Simulation summary

| compound | space group | functional | shear elastic modulus [GPa] | E-modulus [GPa] |
|---|---|---|---|---|
| Ag3O12V4 | P1 | r²SCAN+U | 23 | 62 |